First-principles data

According to r2SCAN meta-GGA, Pb substituting for Ge in IrPdGe (P4/nmm) (1 in 8) has a near-Fermi-level density of states (DOS, window half-width ≈ 0.4 eV) of 0.638 states/eV per atom. According to DFT (PBE), a (001)-oriented orthorhombic-I HfO2 surface (5.0 Å film) has a specific surface energy of 1.62 J m⁻². At the DFT-LDA level, the neutral Va_O defect (site 1 of 4) in ordered Ge0.5Si0.5O2 (No. 7) (24-atom cell, from the pure elements) shows a formation enthalpy of 4.19 eV. At the WC level, a (100)-oriented TiRuO4 surface (No. 65) (12.9 Å film) shows a near-Fermi-level density of states (DOS, window half-width ≈ 0.2 eV) of 0.658 states/eV per atom. According to HSE06@PBE, an atomically thin sheet of ordered GaSe0.5S0.5 (No. 160) (1 layer) has a calculated E_gap of 3.13 eV. At the DFT (PBEsol) level, a (010)-oriented LaAsTe surface (No. 62) (8.3 Å film) shows a calculated smallest direct gap of 0.468 eV. At the DFT (PBE) level, a (11-20)-oriented WC-type NbN surface (5.9 Å film) shows a mean nearest-neighbour distance of 2.119 Å, a geometric slab thickness excluding atomic radii of 4.229 Å and a minimum nearest-neighbour distance of 2.056 Å. At the DFT (PBE) level, an atomically thin sheet of ordered InSe0.5S0.5 (No. 160) (2 layers) shows a calculated E_gap of 1.16 eV. According to DFT (PBE), the As_S defect in a sheet of TiS2 (1 in 24) has an electron work function of 6.00 eV. At the r2SCAN meta-GGA level, an atomically thin sheet of ordered W0.5Mo0.5S1.5Se0.5 (No. 8) (2 layers) (remark: doubtful) shows an ionisation energy of 5.81 eV. At the DFT (PBEsol) level, ordered Ge1.5Sn0.5SiN4 (No. 5) shows a K_0 of 197 GPa. According to rev-vdW-DF2, CdB4Sn (No. 47) has a near-Fermi-level density of states (DOS, window half-width ≈ 0.4 eV) of 0.260 states/eV per atom.